Simulation summary

| Crystal | Space group | System | Theory | Remark | Result |
|---|---|---|---|---|---|
| vanadium aluminum carbide (V$_2$AlC) | P6$_3$/mmc | vacancy-mediated Rh diffusion, on the Al sublattice, in a pair with one Al vacancy | r2SCAN | this method missed its lab check | activation energy of diffusion at a fixed vacancy concentration 1.07 eV |
| Ge-Si bond breaking by HF(aq) in SiGe modeled as a GeH$_2$(SiH$_3$)-SiH$_3$ cluster | - | 1 M etchant, +2 explicit H2O, direct reaction, no adduct formed | DLPNO-CCSD(T)/CBS//B3LYP-D4 plus ωB97M-V/SMD solvation | this method missed its lab check; the change with temperature is unreliable; ωB97M-V's barriers for Ge and SiGe are far above those from measured etch rates | base-10 logarithm of the per-bond Eyring rate in s⁻¹ at 80 °C and an etchant concentration of 1 mol L⁻¹ -19.9 |
| Ir(CH$_3$C(O)CHC(CH$_2$)O) on the Ir(100) surface | - | - | rev-vdW-DF2 | - | nearest-neighbor distance from adsorbate Ir to surface Ir 2.54 Å; nearest surface Ir distance from adsorbate C 2.14 Å; nearest surface Ir distance from adsorbate O 2.16 Å; length of the longest C-C bond within the adsorbed species 1.50 Å; maximum C–O bond distance in the adsorbate 1.34 Å; Ir-O bond length of the adsorbed species 2.06 Å |
| a Si vacancy with added 4 H near the interface of Si3N4 on Si(001) | - | 3.8 Å into the Si from interface 1 | HISS | one site in one model; the defect moves or rebonds away from this site; includes a wider rearrangement of the stack; the carrier is trapped on other atoms nearby; not checked against measurements | E$_{bind}$(4 H) referenced to free atoms, positive for binding, q = 0 for both initial and final states 12.27 eV; energy released on binding 4 free H atoms, E$_F$ at mid-gap of Si 12.27 eV |
| Co(tmeda)Cl$_2$/purge/Si$_2$H$_6$/purge thermal ALD process for CoSi$_2$ on CoSi$_2$(111) (Si termination) | - | doses: 10 Pa for 2 s then 100 Pa for 10 s, with 5 s purges, tmeda: tetramethylethylenediamine | a mean-field microkinetic model on RPBE//rev-vdW-DF2 (worse than guessing on published processes) | this model missed its lab check; growth from the precursor alone may be false; the precursor already loosens a ligand as it lands; the model has no sink for the precursor's carbon, so any that stays limits growth; no sign that the precursor is stable; some by-products' volatility is assumed; saturation is unsure, as dense layers rebuild the surface | T$_{max}$ of the ALD window (temperature scan from 50 to 400 °C) 400 °C |
| bare Mo(110) | - | band of the antisymmetric N-C stretch of CH3 bonded to N (mixed with the rock of CH3 bonded to N; one mode per cell) at the reacting site before the step NMe2* → NMe* + CH3* (earlier: NMe2 is adsorbed alone), 1.1 nm² cell | r2SCAN+rVV10 | - | average length of the stretching bonds 1.470 Å; bond-projected interatomic force constant in Cartesian coordinates 17.6 eV/Å²; relative weight of the specified vibration in the band 61 % |
| hexagonal wurtzite Ga$_{0.67}$Sc$_{0.33}$N(0001) slab between the Ru-terminated (001) surfaces of two RuAl electrodes shorted together | - | 8 cation planes thick, ordered alloy with zigzag chains of the rarer cation, CsCl-type RuAl strained to fit the film, single domain, planes counted from the interface that the polarization points away from | r2SCAN+rVV10 | not checked against measurements; an interface reacted | out-of-plane component of the cation–anion relative polar displacement for cation layer 1 0.56 Å; out-of-plane component of the cation–anion relative polar displacement for cation layer 2 0.56 Å; out-of-plane component of the cation–anion relative polar displacement for cation layer 3 0.57 Å; out-of-plane component of the cation–anion relative polar displacement for cation layer 4 0.57 Å; out-of-plane component of the cation–anion relative polar displacement for cation layer 5 0.57 Å; out-of-plane component of the cation–anion relative polar displacement for cation layer 6 0.58 Å |
| layered perovskite Sr$_5$Ti$_4$O$_{13}$ (Ruddlesden-Popper type) with Ca occupying 1 of the Sr sites in every 2 formula units | - | stress-free, space group P1, the ideal Ruddlesden-Popper cell's axes a ≤ b | LDA | not checked against measurements; the cell is polar, so this may be a frozen ferroelectric's response; includes local shifts around the defects | ionic contribution to the polarization based on formal charges 2.7 μC cm⁻² |
| clean AlSb(110) | - | reaction GaCl3(g) → GaCl2* + Cl* (dissociative adsorption; GaCl2 goes to the Sb atom and Cl to the Al atom) at two bonded surface atoms (bare Al and bare Sb), 1.61 nm² cell | r2SCAN+rVV10 | the saddle may be that of another motion | zero-point energy correction to the activation energy from the adsorbed state -0.01 eV; difference in zero-point energy between the transition state and the separated reactants 0.02 eV |
| the reaction CH3CCH* → CH3CC* + H* on Al/Ru-terminated RuAl(110) | - | - | r2SCAN+rVV10//rev-vdW-DF2 | not checked against measurements; the slab's lower magnetic state isn't used | reaction energy at infinite separation of the adsorbed species 0.18 eV |
| HfAl$_2$O$_5$ in non-crystalline form | - | reaction Hf-O + NH3 → Hf-NH2 + H-O of one molecule with one Hf-O bond, for one 3.89 Å bond chosen for a low-energy transition state, attacked Hf bonded to 6 O, leaving O bonded to 1 Al and 2 Hf at 64°, 67° and 134° to that bond | r2SCAN+rVV10 | a learned potential made the glass; other bonds change too; counted from a lower form of the glass | ZPE correction to the energy of the unreacted molecule next to the bond (relative to the free gas and bare glass) 0.15 eV |
| diamond cubic silicon | - | Pt interstitial, μ$_{tot}$(q = +1) = 1 μB, μ$_{tot}$(q = 0) = 0 μB | DD-r2SCAN | - | (+/0) defect level above the top of the valence band 0.04 eV; donor ionization energy (+/0) 1.11 eV |
| wurtzite-type GaN with zinc substituted on 25% and tin on 25% of the cation sites | - | zero external stress, random alloy modelled by one Ga$_{24}$Zn$_{12}$Sn$_{12}$N$_{48}$ SQS | r2SCAN+rVV10 | - | effective coordination number around N 3.9; average length of bonds to N 1.997 Å |
| amorphous In-Ga mixed oxide with a molar In-to-Ga ratio of 1:2 | - | O atom (bonded to 3 Ga; 3.11 Å from the defect) at an O vacancy (charge +2; the missing O was bonded to 3 Ga; nearest metals Ga at 2.2 Å, Ga at 2.6 Å, Ga at 2.6 Å, Ga at 3.1 Å and Ga at 3.2 Å) | r2SCAN | not checked against measurements; a learned potential made the glass; includes a lasting rearrangement of the glass; without the cell's charged background, about 0.2 eV higher per unit of positive charge; with the core hole its sign may differ | initial-state O 1s core-level shift (CLS) from the mean O binding energy in the defect-free film 0.43 eV; initial-state oxygen 1s core-electron binding energy minus that of the same atom without the defect 0.11 eV |
| gas-phase reaction Mg(hmds)2 → Mg(hmds) + hmds | - | hmds: bis(trimethylsilyl)amido | a collision-limit estimate on ωB97M-V//PBE0-D3(BJ) | not checked against measurements | log10 of an upper bound on the high-pressure rate constant in s⁻¹ at 200 °C -26.4; log10 of an upper bound on the high-pressure rate constant in s⁻¹ at 300 °C -18.2; log10 of an upper bound on the high-pressure rate constant in s⁻¹ at 400 °C -12.4 |
| amorphous In-Zn mixed oxide with a molar In-to-Zn ratio of 5:1 | - | O atom (bonded to 3 In; 3.70 Å from the defect) at interstitial H (charge +1; as a hydroxyl; nearest metals Zn at 2.4 Å, In at 2.7 Å, In at 2.8 Å, In at 3.0 Å and In at 3.5 Å) | r2SCAN | such values missed their lab check; a learned potential made the glass | nuclear quadrupole coupling constant C_Q of ¹⁷O 4.54 MHz; η$_Q$ 0.82 |